Simulation summary

r2SCAN predicts that Zr3Ir2Cu (space group Cmmm) (-4.5% uniaxial strain along [001], other dimensions held) has an electronic density of states near the Fermi level (within about 0.2 eV) of 0.633 states/eV per atom and a uniaxial stress (tension positive) of -10.65 GPa.
PET-OMat-S (machine-learned potential) gives SrPt2Zn3 (space group C2/m) a lowest optical phonon frequency at Γ (imaginary shown as negative) of 41.58 cm-1.
PBEsol+DMFT predicts that Mg4CrSTe4 (space group I-4) has a calculated electronic band gap of 0.5 eV.
TASK gives CsMnSb (space group P4/nmm) a net magnetization of 0.0 μB/atom.
rVV10 predicts that Cu2RhCl6 (space group R-3) has an E_form of -0.7 eV/atom.
rSCAN predicts that Mg4InSe5 (space group I4/mmm) has an electronic density of states near the Fermi level (within about 0.2 eV) of 0.059 states/eV per atom.
PBEsol predicts that TaCu (space group Pm-3m) has a cell length a of 3.087 angstrom, a density of 13.81 g cm⁻³, an average distance from each atom to its closest neighbor of 2.673 angstrom and a shortest Cu–X distance (X any atom) of 2.673 angstrom.
HSE06 gives Cd4HgS4Te (space group Cm) (+1.6% biaxial strain in the (001) plane) a mean atomic volume of 28 Å³ per atom.
HSE06 gives Mg7CuO8 (space group P4/mmm) a net magnetization of 0.1 μB/atom.
GFN1-xTB (tight binding) gives Si2C3 (space group C2/m) (+1% uniaxial strain along [100]) a total energy per atom referenced to zero strain of 1.009 meV per atom and a uniaxial stress (tension positive) of 2.953 GPa.
PET-OMat-S (machine-learned potential) predicts that Y4SiGeSe2 (space group Cmmm) has an E_form of -1.4 eV/atom.
vdW-DF predicts that Cd7STe6 (space group R3m) has an average electron effective mass of 0.07 m_0.
r2SCAN predicts that LaAuGe (space group P63mc) (remark: doubtful: the average over energy may be far from the value at the Fermi level itself, and can even change the other way) has an electronic density of states near the Fermi level (within about 0.2 eV) of 0.273 states/eV per atom.
r2SCAN+rVV10 predicts that CdTaNi2 (space group P4/mmm) has an E_form of -0.1 eV/atom.
r2SCAN predicts that Pb2Hg2STe3 (space group C2/m) has an E_form of -0.2 eV/atom.
PBEsol predicts that Ga3Al2N4Sb (space group Cm) (+1% biaxial strain in the (001) plane) has a mean atomic volume of 13 Å³ per atom.
TM predicts that Mn5Au7 (space group C2/m) has a net magnetization of 1.8 μB/atom.
PBEsol predicts that Ba2TiSnS6 (space group P4mm) has an electronic density of states near the Fermi level (within about 0.2 eV) of 0.247 states/eV per atom.
PBE0 predicts that Ga4BPAs4 (space group Imm2) (+2% biaxial strain in the (100) plane, other dimensions held) has a calculated electronic band gap of 1.6 eV.
LDA gives C22H18N4O6S2 (space group P21/c) (+0.5% uniaxial strain along [100]) a hole effective mass (harmonic mean over directions) of 5.234 m_0.
HSE06 predicts that Cs2PbTe2 (space group Ibam) (+1.2% biaxial strain in the (001) plane) has a calculated lowest direct band-gap energy E_dir of 2.099 eV, a total energy per atom referenced to zero strain of 1.081 meV per atom and an average in-plane stress (tensile positive) of 0.277 GPa.
WC predicts that Sn2Pb3Si3 (space group Amm2) has an electronic density of states near the Fermi level (within about 0.2 eV) of 0.144 states/eV per atom.
r2SCAN gives GaSn (space group P-6m2) an electronic density of states near the Fermi level (within about 0.2 eV) of 0.468 states/eV per atom.
PBEsol gives SrCa3Cu4 (space group P3m1) (+1% uniaxial strain along [1-100]) an electronic density of states near the Fermi level (within about 0.2 eV) of 0.542 states/eV per atom, a total energy per atom referenced to zero strain of 0.503 meV per atom and a uniaxial stress (tension positive) of 0.559 GPa.
HSE03 gives Ni2CuTi5 (space group Imm2) a mean atomic volume of 14 Å³ per atom.
Stillinger-Weber (force field) gives Cd2SSe (space group P3m1) a mean atomic volume of 26 Å³ per atom.
vdW-DF2 gives TiRh3B (space group Pm-3m) a mean atomic volume of 15 Å³ per atom.
HSE06+D3 predicts that TiZr3S4Se4 (space group P3m1) (+0.5% uniaxial strain along [1-100]) has a cell length a of 7.340 angstrom, a length of lattice vector c of 6.106 angstrom, a density of 4.476 g cm⁻³, an average distance from each atom to its closest neighbor of 2.529 angstrom, a shortest S–neighbor distance in the first coordination shell of 2.452 angstrom and a distance from sulfur to the furthest atom in its first coordination sphere of 2.544 angstrom.
HSE03 predicts that Sc2AsSb (space group R-3m) has a calculated electronic band gap of 0.0 eV.
r2SCAN+D3(BJ) predicts that InGaS3 (space group Cmc21) (+1% uniaxial strain along [001], other dimensions held) has an average distance from each atom to its closest neighbor of 2.333 angstrom, a shortest In–neighbor distance in the first coordination shell of 2.548 angstrom and a distance from indium to the furthest atom in its first coordination sphere of 2.682 angstrom.
HSE06 predicts that Ga6AlN3As4 (space group Imm2) (remark: doubtful: it includes the strain energy of another functional's geometry) has an E_form of -0.3 eV/atom.
r2SCAN gives ZrRuCoGe (space group P42/mmc) an electronic density of states near the Fermi level (within about 0.4 eV) of 0.239 states/eV per atom, a spin polarization ratio near the Fermi energy of 86.01 %, a largest single-site spin moment (m_max) of 1.219 μB and an energy relative to the ordered F-43m structure of -19.03 meV per atom.